Simulation summary

formula  symmetry  system  method  result  measured
NbHf$_{4}$N$_{5}$  R$\bar{3}$m  -  MACE-MPA-0 (machine-learned potential)  lowest zone-centre optic mode frequency (negative when imaginary) 69.70 1/cm  -
ordered InGa₀.₅Al₀.₅Se₃  P-6m2  -  SevenNet-0 (machine-learned potential)  lowest zone-centre optic mode frequency (negative when imaginary) -76.99 1/cm  -
ordered In$_{0.5}$Ga$_{0.5}$Sb  P3m1  -3% biaxial strain parallel to (0001), zero out-of-plane strain  PET-OMat-S (machine-learned potential)  lowest zone-centre optic mode frequency (negative when imaginary) 27.82 1/cm  -
SnO$_{2}$  P3$_{1}$21  -  GGA-PBEsol  lowest zone-centre optic mode frequency (negative when imaginary) 96.36 1/cm; one-third of the trace of the high-frequency dielectric tensor 3.956; zero-frequency electronic refractive index (directional average) 1.989  SnO2 (rutile, P42/mnm): electronic permittivity = 4 (directional average); SnO2 (tetragonal, P42/mnm): refractive index = 1.997 (293 K)
Sn$_{3}$Sb$_{4}$  P6$_{3}$/m  -  GGA-PBE  lowest zone-centre optic mode frequency (negative when imaginary) -43.61 1/cm  -
Nb$_{2}$LiNaO$_{6}$  R3  pressure: 2 GPa  GGA-PBEsol  lowest zone-centre optic mode frequency (negative when imaginary) 128.1 1/cm; one-third of the trace of the high-frequency dielectric tensor 5.424; zero-frequency electronic refractive index (directional average) 2.329; birefringence (n$_{e}$ − n$_{o}$) -0.048  -
CGeSi$_{10}$  Cm  -  MACE-MPA-0 (machine-learned potential)  lowest zone-centre optic mode frequency (negative when imaginary) 82.16 1/cm  -
Bi$_{2}$LaO$_{4}$Cl  P4/mmm  shear strain of +2.25% between the [110] and [001] directions  r²SCAN  lowest zone-centre optic mode frequency (negative when imaginary) 51.89 1/cm  -
Al$_{3}$YLa$_{2}$O$_{9}$  P$\bar{3}$m1  -  GGA-PBE  lowest zone-centre optic mode frequency (negative when imaginary) -174.7 1/cm  -
wurtz-stannite SnCdLi$_{2}$S$_{4}$  -  +3.6% biaxial strain parallel to (001), zero out-of-plane strain  GGA-PBEsol  lowest zone-centre optic mode frequency (negative when imaginary) 44.86 1/cm; one-third of the trace of the high-frequency dielectric tensor 5.018; zero-frequency electronic refractive index (directional average) 2.240  -
RbCdClI2  P4/mmm  at 4 GPa  GGA-PBE  lowest zone-centre optic mode frequency (negative when imaginary) -39.20 1/cm  -
GaLiNCl  R3m  lattice fixed to that of LiInNCl  PBE+D3(BJ)  lowest zone-centre optic mode frequency (negative when imaginary) 35.44 1/cm  -
TaZrN$_{2}$  P$\bar{3}$m1  -  MACE-MPA-0 (machine-learned potential)  lowest zone-centre optic mode frequency (negative when imaginary) 94.60 1/cm  -
quartz-type AlAsO$_{4}$  -  -  GGA-PBEsol  lowest zone-centre optic mode frequency (negative when imaginary) 46.98 1/cm; one-third of the trace of the high-frequency dielectric tensor 2.750; zero-frequency electronic refractive index (directional average) 1.658; birefringence (n$_{e}$ − n$_{o}$) 0.016  refractive index = 1.596 (trigonal, at 589.6 nm)
AlN  Fm-3m  -1.6% biaxial strain in the (111) plane  MEAM (force field)  lowest zone-centre optic mode frequency (negative when imaginary) 479.3 1/cm  -
ordered Sc$_{0.5}$In$_{0.5}$N  P4/mmm  -  GGA-PBEsol  lowest zone-centre optic mode frequency (negative when imaginary) 151.4 1/cm  -
NiWP$_{2}$  P$\bar{3}$m1  -  PET-OMat-S (machine-learned potential)  lowest zone-centre optic mode frequency (negative when imaginary) 136.6 1/cm  -
C  -  sheet, -0.8% biaxial strain in its plane  AM05  lowest zone-centre optic mode frequency (negative when imaginary) 811.5 1/cm  -
WTaAs$_{2}$  Pmm2  (100)-plane biaxial strain: -3.6%  optB88-vdW  lowest zone-centre optic mode frequency (negative when imaginary) 69.51 1/cm  -
Au$_{7}$InO$_{4}$  C2/m  -  r²SCAN  lowest zone-centre optic mode frequency (negative when imaginary) 11.20 1/cm  -
Zr$_{2}$LaKO$_{6}$  Fm$\bar{3}$m  -  GGA-PBEsol  lowest zone-centre optic mode frequency (negative when imaginary) -253.8 1/cm; one-third of the trace of the high-frequency dielectric tensor 5.113; zero-frequency electronic refractive index (directional average) 2.261; birefringence (n$_{e}$ − n$_{o}$) 0.000  -
NaCl  -  uniaxial strain ε = +1% along [001]  revPBE  lowest zone-centre optic mode frequency (negative when imaginary) 118.0 1/cm  -
Ga2TeSe  R3m  at 2 GPa  SevenNet-0+D3(BJ) (machine-learned potential)  lowest zone-centre optic mode frequency (negative when imaginary) 43.26 1/cm  -
PdTe$_{2}$  P$\bar{3}$m1  (0001)-plane biaxial strain: -2%  PET-OMAD-S (machine-learned potential)  lowest zone-centre optic mode frequency (negative when imaginary) 72.79 1/cm  -